Computed values

compound & system & functional & H-I distance (forming bond) [Å] & H-I Mayer bond order (forming bond) \\
\hline
gas-phase protonolysis TS for Ti(OH)$_{3}$I + H$_{2}$O → Ti(OH)$_{4}$ + HI & reaction path with 2S+1 = 1 & ωB97X-D3(BJ) & 1.77 & 0.71 \\
the transition state of the gas-phase silylation MoO2I2 + SiH2Cl2 → MoO2(SiHCl2)I + HI & singlet path & ωB97X-D3(BJ) & 1.71 & 0.64 \\